| crystal | symmetry | case | theory | remark | result |
|---|---|---|---|---|---|
| Cu | Fm3̄m, no. 225 | substitutional Ta-F pair (both on Cu sites), 108-site supercell, pair separation 2.01 Å, lattice-site separation 2.53 Å, 4 common host neighbors | r²SCAN | - | change in total relaxation volume on association of the two defects 0.9 Å3; maximum host-atom displacement 0.21 Å; Ta Bader charge 1.39 e; closest Ta-Cu contact 2.58 Å; distance of the tantalum atom from its nominal lattice position 0.18 Å; F Bader charge -0.74 e |
| wurtzite GaN | P63mc | Pt on Ga's site, charge -1, spin 1, about C3v symmetry, nucleus: Ga with 4 N at 1.93 to 1.95 Å, 6.38 Å from the atom with the most spin, mean of 6 alike | DD-PBE0 on HSE06 geometries | the sign means little, as η is near 1 | nuclear quadrupole coupling constant (NQCC) of gallium-69 3.41 MHz |
| Si vacancy near the interface of SiO₂ on the (11̄00) face of 4H-SiC | - | 1.1 Å from interface 2 inside the 4H-SiC, coordinated by 3 C and 1 O | r²SCAN | one site in one model; includes a wider rearrangement of the stack; its rebonding leaves an atom further out short of a bond; not converged with the cell's size; a broken-symmetry spin state; the same calculation in HSE06 missed its lab check | U_eff = E(q+1) + E(q−1) − 2E(q) at q = -2 0.57 eV; U_eff = E(q+1) + E(q−1) − 2E(q) at q = -3 1.01 eV |
| amorphous InGaZnO4 with 6.9 OH per nm² | - | band of the O-H stretch of hydrogen-bonded OH bonded to Ga and In (one mode per cell) at the reacting site after the step O-H* + TiCl4 → O-TiCl3* + HCl, 1.2 nm² cell | rev-vdW-DF2 | such values missed their lab check in r2SCAN+rVV10; one small patch, and a learned potential made the glass; the product may have lower forms | harm. freq. 3444 cm-1 |
| a single Ni adatom on monolayer WSe2 under 3% of biaxial tension | - | - | r²SCAN+rVV10 | this method missed its lab check on metal adatoms; the adatom is metastable, as it's lower once it enters or rearranges the surface | energy of adsorption from the free atom (negative for stable adsorption) -2.746 eV |
| B diffusion along the coincidence interface of Cu(111) with bcc Ta(110) | - | domain matching at 14:10 surface unit cells, 10.2° twist, Ta carrying strains of 3.1% and -2.7% | RPBE | the same calculation in r2SCAN missed its lab check; an idealized interface | activation energy for diffusion along [1̄01] (including any defect formation energy) 1.29 eV; activation energy for diffusion along [12̄1] (including any defect formation energy) 1.29 eV; change in diffusion activation energy from bulk to boundary (direction of lowest activation energy) 0.41 eV; lowest grain-boundary diffusion activation energy relative to bulk, including the segregation energy -1.39 eV |
| amorphous 3:1:1 indium-gallium-zinc oxide | - | O atom (of a hydroxyl; neighbours In at 2.17 Å (which has 5 O), In at 2.37 Å (6 O), In at 2.55 Å (6 O); H at 0.993 Å; 0.99 Å from the defect) at interstitial H (charge +1; as a hydroxyl; nearest metals In at 2.4 Å, Zn at 2.6 Å, In at 2.6 Å, In at 2.9 Å and Ga at 3.0 Å), broadened by 1 eV, energy scale aligned to the experimental peak of ZnO | r²SCAN with half a core hole | such values missed their lab check; a learned potential made the glass | O K-edge absorption onset at a cross section of 0.25 Mb 532.63 eV; E_centroid (O K-edge XAS, 528–548 eV) 539.69 eV; energy position of peak 1 of 5 in the O K-edge X-ray absorption near-edge structure 536.7 eV; energy position of oxygen K-edge XANES peak 2 of 5 538.8 eV; energy of the 3rd of 5 peaks in the O K-edge XAS spectrum 540.0 eV; 4th peak energy in O K-XANES (of 5 peaks) 541.7 eV |
| beta-Si3N4 | P63/m | interstitial Ta, net spin 2 μB at charge +1 and 1 μB at charge 0 | HISS + one-dimensional multiphonon theory with HSE06 coupling | other routes probably dominate; such values missed their lab check badly, and real capture can be far faster | direct MPE electron capture cross section at 300 K (initial charge +1) 5.8e-24 cm² |
| Al(111) (clean surface) | - | C atom (in CH3; bonded to 3 H, and to Al of the surface; one of 2 alike) of the adsorbed product of the step AlMe2* → AlMe* + Me* (earlier: AlMe3 monomer dissociates at its bond to Me), 0.91 nm⁻² coverage | PBEsol ΔSCF on r²SCAN+rVV10 geometries | not checked against measurements; the product may have lower forms | vacuum-referenced C 1s BE shift (adsorbate-free substrate's work function added) from the vapor-phase AlMe3 value for C with bonds to 3 H and Al -2.21 eV |
| hydrolytic ring opening of the silicon nitride model cluster SiF₂NH(SiH₂NH) at the Si–N bond of SiF₂-NH with H₃PO₄ assistance in aqueous solution | - | associative pathway, 3 additional explicit waters, etchant concentration 1 mol/L | ωB97M-V/C-PCM//B3LYP-D4 | this method missed its lab check; another path, with a much lower barrier, may be taken instead; ωB97M-V's Si-N barriers are far below those from measured etch rates | Δ‡G at 25 °C (greatest increase from the reactants or any preceding local minimum) 50.0 kJ mol⁻¹; log10 k (Eyring, per bond, k in s⁻¹, 25 °C, 1 M etchant) 4.0 |
| Ti₂AlN | P6₃/mmc, no. 194 | zinc atom occupying a nitrogen lattice site | optB86b-vdW on r²SCAN geometries | not checked against measurements | E_sol(Zn) vs. bulk Zn and N₂ 7.55 eV |
| Langmuir–Hinshelwood step Si₂H₆* + F* → SiH₃SiH₂* + HF* on F-precovered (15.7 F per nm²), Si-terminated TaSi₂(101̄2) | - | 1.53 nm² of surface per periodic cell | rev-vdW-DF2 | the layer has a lower arrangement that the search missed; the surface itself rearranges; the layer rearranges into a lower form than its reference; the search may have missed a lower arrangement of the layer; may include a further rebuilding of the surface | d(Si–H) at the transition state for the bond being cleaved 1.87 Å; length of the forming H-F bond in the transition state 1.19 Å; modulus of the imaginary harmonic frequency of the transition structure on a rigid slab 795 cm-1; net Bader charge of the adsorbate at the transition state -0.14 e; zero-point energy contribution to the forward activation barrier -0.11 eV |
| corundum (Al₂O₃) | - | lanthanum-carbon pair (La_Al–C_Al), most favourable atomic arrangement for each defect charge | DD-r²SCAN | the supercell may bias an open shell's anisotropy; not checked against measurements | min eig(Pij), elastic dipole tensor, q = +2, EF − E_VBM = 0 (positive for expansion) 19.1 eV; median eigenvalue of Pij for q = +2 and EF = Ev (positive = lattice expansion) 30.7 eV; largest principal value of the elastic dipole tensor in charge state +2 with the Fermi level at the VBM (positive for lattice expansion) 47.4 eV |
| amorphous In-Ga-Zn oxide (In:Ga:Zn = 1:2:1) | - | O atom (of a hydroxyl; neighbours Ga at 1.88 Å (which has 5 O), Ga at 1.98 Å (5 O); H at 0.969 Å; 0.97 Å from the defect) at interstitial H (charge -1; as a hydroxyl; nearest metals Ga at 2.3 Å, Ga at 2.3 Å, Zn at 2.8 Å, Zn at 3.0 Å and In at 3.0 Å) | r²SCAN | not checked against measurements; a learned potential made the glass; metals trap two of the electrons, and in HSE06 such forms are almost never as stable as charge +1; includes a lasting rearrangement of the glass; without the cell's charged background, about 0.2 eV higher per unit of positive charge; with the core hole its sign may differ | O 1s binding energy shift in the initial-state approximation, relative to the O mean in the pristine film -0.16 eV; O 1s binding energy shift without final-state effects, relative to the same atom in the absence of the defect 0.24 eV |
| amorphous gallium-zinc oxide (1:2 Ga:Zn) | - | Zn atom (bonded to 4 O; 3.48 Å from the defect) at an O vacancy with one H 2.6 Å away (charge -1; as H on metal; the missing O was bonded to 4 Zn; the metals nearest to the vacant site are Zn at 1.5 Å, Zn at 1.6 Å, Zn at 1.8 Å, Zn at 2.1 Å and Zn at 3.5 Å) | LAK on r²SCAN geometries | such values missed their lab check; a learned potential made the glass; metals trap two of the electrons, and in HSE06 such forms are almost never as stable as charge +1 | ⁶⁷Zn C_Q 28.6 MHz |
| wurtzite ZnO | P6₃mc, no. 186 | gallium-silver pair (Ga_Zn–Ag_Zn), charge 0, atom: Ga with 4 O at 1.82 to 1.88 Å, part of the defect | r²SCAN | - | net Bader charge on Ga in the ground state 1.86 e |
| clean (110) surface of InP | - | reaction PH2C(CH3)3(g) → PHC(CH3)3* + H* (dissociative adsorption; PHC(CH3)3 goes to the In atom and H to the P atom) at two top atoms that face each other across a trough (bare In and bare P), calculated in a cell of 1.47 square nanometers | r²SCAN+rVV10 | - | ZPVE correction to ΔE‡ referenced to the adsorbed reactants -0.11 eV; ΔZPE‡ relative to the separated reactants -0.09 eV; ZPE(adsorbed pre-reaction complex) − ZPE(separated reactants) 0.02 eV; ZPE contribution to the product energy relative to the separated reactants -0.02 eV |
| Ru(0001) (clean) | - | band of the skeletal bend at O bonded to C and two Ru (mixed with the Ru-C stretch of CH2 bonded to O and Ru; one mode per cell) at the reacting site after the step OMe* → H2C=O* + H* (earlier: OMe is adsorbed alone), cell covering 1.0 square nanometres | PBEsol | such values missed their lab check in r2SCAN+rVV10; the product may have lower forms | harm. freq. 495 cm-1 |
| adsorbed rhenium cluster of 4 atoms on single-layer MoTe₂ | - | lowest-energy isomer identified, without surface reaction | HSE06+D3(BJ)//r²SCAN+rVV10 | the same calculation in r2SCAN+rVV10 missed its lab check; rests on an intact structure that is metastable against reacting with the surface | average binding energy per atom of the supported cluster, free-atom reference (positive = bound) 3.73 eV; energy cost of dividing into two surface-bound clusters with 2 and 2 atoms 4.21 eV |
| Si | Fd3̄m, no. 227 | Mg_Si at the 60° perfect dislocation, Burgers vector 1/2⟨110⟩, line along ⟨110⟩, glide plane (111), core structure: glide set, with a 5/7 ring and its core atoms paired along the line, one defect per 15.4 Å of line | r²SCAN | this method missed its lab check | segregation energy to the dislocation for charge state +1, sign chosen so that positive means attraction 1.86 eV; segregation energy to the dislocation for charge state 0, sign chosen so that positive means attraction 1.85 eV; segregation energy to the dislocation for charge state -1, sign chosen so that positive means attraction 1.62 eV |
| wurtzite AlN alloyed with Mg and Hf at 8.33% and 8.33% of the cation sites, respectively | - | Al₄₀Mg₄Hf₄N₄₈ SQS (one configuration), (0001) film strained biaxially by +2%, homogeneous +P to -P or reverse switching through the layered hexagonal structure | LDA | not checked against measurements | ΔEsw (switching barrier) 160.4 meV per formula unit; ΔE(reversed − initial), same dopant site occupancy 1.4 meV per formula unit; switched charge density along c divided by two (Ps) 112.5 μC cm⁻² |
| elementary step Al(C₂H₅)₂* + RuF₅* → Al(C₂H₅)₂F* + RuF₄* on Al/Ru-terminated RuAl(110) | - | - | r²SCAN+rVV10//rev-vdW-DF2 | the same calculation in rev-vdW-DF2 missed its lab check; a lower minimum lies just before the saddle; no saddle was found on the path; the slab's lower magnetic state isn't used; further bonds break past the saddle; the top lies below the separated reactants or products | maximum energy along the proposed reaction path, relative to the separately adsorbed reactants -0.37 eV |
| Sc at the Σ11 (332)[1-10] symmetric tilt grain boundary in bcc Mo | - | most stable site, one solute atom per 0.93 nm² | r²SCAN | - | solute-to-nearest-Mo distance for the Sc solute 2.79 Å; Bader charge of the scandium solute 1.44 e; Voronoi volume of the Sc solute 18.9 Å3 |
| Ir | Fm3̄m, no. 225 | atomic F_ads on the (111) face, surface: vicinal (332) (unreconstructed), step: B (close-packed, triangular microfacet), terrace width: 12.5 Å, coverage: 1 F/8.1 Å of step, adsorption site: mid-terrace, coordination: 1 Ir_terrace | PBEsol | converged only to about 0.04 eV | change in work function (Φ − Φ_clean) 0.32 eV |